DFT results

(110)-oriented ordered HgTe0.75S0.25 surface in P-4m2, #115 / DFT (r2SCAN) / surface energy 0.1 J/m2
Zr3SnO8 in I-42m, (105) surface / r2SCAN+rVV10 / surface energy 1.7 J/m2